DFT results

Compound	Space group	Functional	Result
orthorhombic HfPb3O8	#71	PBEsol	largest normal-mode wavenumber at the simulation cell's Brillouin-zone center 681.2 cm-1
SrCu2Te2	Fmmm	PBEsol	largest normal-mode wavenumber at the simulation cell's Brillouin-zone center 158.4 cm-1
tetragonal Pt4NiHg	#123	SevenNet-0 (machine-learned potential)	largest normal-mode wavenumber at the simulation cell's Brillouin-zone center 207.1 cm-1
trigonal HfPtS3Se	#156	rVV10	largest normal-mode wavenumber at the simulation cell's Brillouin-zone center 320.2 cm-1
WC-type hafnium monosulfide	#187	PET-OMAD-S (machine-learned potential)	largest normal-mode wavenumber at the simulation cell's Brillouin-zone center 351.6 cm-1
vacancy-ordered double perovskite rubidium hexachlorotitanate(IV)	-	r2SCAN	largest normal-mode wavenumber at the simulation cell's Brillouin-zone center 329.5 cm-1
R-niobia	#12	rVV10	largest normal-mode wavenumber at the simulation cell's Brillouin-zone center 853.4 cm-1
monoclinic Al3InSnO8	#8	r2SCAN	largest normal-mode wavenumber at the simulation cell's Brillouin-zone center 855.6 cm-1; alloy formation enthalpy from the C2/m parent compounds In4SnO8 and Al4SnO8 14.37 meV per atom